DFT results

[rev-vdW-DF2] SiH2Cl adsorbed on Si/Ti-terminated C54-TiSi2(131) (axes a < b < c): net Bader charge on the adsorbate = -0.49 e, work function change on adsorption (one adsorbate per 1.11 nm²) = 0.56 eV, highest harmonic wavenumber of the adsorbate = 1385 cm-1
[r2SCAN+rVV10] CHF₃ adsorbed on non-crystalline SiO₂ after drying, with strained, exposed Si atoms and 1.4 free OH per square nanometre, adsorbed without dissociation, 0.69/nm² (remark: one small patch, and a learned potential made the glass; the surface is metastable, as it has a lower form): net Bader charge on the adsorbate = -0.01 e, vacuum level shift on adsorption = -0.02 eV
[rev-vdW-DF2] Ir(cyclo[CCH2CH2CHCHCH2CH2CH])(EtCp) adsorbed on Ir(211): net Bader charge on the adsorbate = -0.27 e, work function change on adsorption (one adsorbate per 1.82 nm²) = -1.33 eV, highest harmonic wavenumber of the adsorbate = 3096 cm-1
[rev-vdW-DF2] MoCp(CO)2 adsorbed on Mo(111): net Bader charge on the adsorbate = -2.71 e, work function change on adsorption (one adsorbate per 1.55 nm²) = -0.16 eV, highest harmonic wavenumber of the adsorbate = 3091 cm-1
[rev-vdW-DF2] CCHCHCH(C)O adsorbed on Ru(10-11): net Bader charge on the adsorbate = -1.55 e, work function change on adsorption (one adsorbate per 0.93 nm²) = -0.60 eV, highest harmonic wavenumber of the adsorbate = 3093 cm-1
[r2SCAN+rVV10] CF adsorbed on clean Si(100)-(2×2), primitive cell, buckled dimers, adsorbed without dissociation, 0.85/nm² (remark: at best metastable, as a reacted form is lower in r2SCAN+rVV10): net Bader charge on the adsorbate = -1.52 e, vacuum level shift on adsorption = 0.09 eV, magnitude of the adsorbate's Hirshfeld spin moment = 0.62 μB
[r2SCAN+rVV10] tricarbonyl(2,3-dimethylbutadiene)ruthenium adsorbed on bare Co(0001), adsorbed without dissociation, 0.68/nm²: net Bader charge on the adsorbate = -1.36 e, work function change on adsorption = -0.83 eV, magnitude of the adsorbate's Hirshfeld spin moment = 0.39 μB
[rev-vdW-DF2] CH₃N(CH₂)CH₃* on Cu(111): net Bader charge on the adsorbate = 0.13 e, work function change on adsorption (one adsorbate per 0.9 nm²) = -1.15 eV, highest harmonic wavenumber of the adsorbate = 3094 cm-1
[r2SCAN+rVV10] thiophene adsorbed on bare α-Al2O3(0001), adsorbed without dissociation, 0.73/nm²: net Bader charge on the adsorbate = 0.03 e, vacuum level shift on adsorption = -0.44 eV
[rev-vdW-DF2] CHCHCHCH adsorbed on N/Ti-terminated TiN(100): net Bader charge on the adsorbate = -1.02 e, work function change on adsorption (one adsorbate per 1.07 nm²) = 0.71 eV, highest harmonic wavenumber of the adsorbate = 2973 cm-1
[r2SCAN+rVV10] HNMe2 adsorbed on hydroxylated monoclinic HfO2(-111), with 2.3 terminal OH, 2.3 bridging OH and 2.3 H2O per nm², adsorbed without dissociation, 0.76/nm²: net Bader charge on the adsorbate = 0.07 e, vacuum level shift on adsorption = -0.49 eV
[r2SCAN+rVV10] SF₄ adsorbate on the clean (111) surface of rhodium, adsorbed without dissociation, 1.01/nm²: net Bader charge on the adsorbate = -0.57 e, work function change on adsorption = 0.52 eV
[r2SCAN+rVV10] AlCl₃ on bare h-La₂O₃(0001), adsorbed without dissociation, 0.83/nm²: net Bader charge on the adsorbate = 0.00 e, vacuum level shift on adsorption = 0.96 eV
[rev-vdW-DF2] ring-closed CH₂CH₂CH₂CH₂CH₂CH adsorbed on the silicon-terminated (110) face of Mo₅Si₃: net Bader charge on the adsorbate = -0.57 e, work function change on adsorption (one adsorbate per 1.01 nm²) = -0.49 eV, highest harmonic wavenumber of the adsorbate = 2968 cm-1
[rev-vdW-DF2] CH3N(CH2)NH2 adsorbed on Mo/N-terminated β-Mo2N(001): net Bader charge on the adsorbate = -0.38 e, work function change on adsorption (one adsorbate per 1.08 nm²) = -0.90 eV, highest harmonic wavenumber of the adsorbate = 3361 cm-1
[rev-vdW-DF2] (CH₃)₃CN surface species on tetragonal MoSi₂(110) with Mo and Si in the outermost layer: net Bader charge on the adsorbate = -1.38 e, work function change on adsorption (one adsorbate per 1.25 nm²) = -0.53 eV, highest harmonic wavenumber of the adsorbate = 3010 cm-1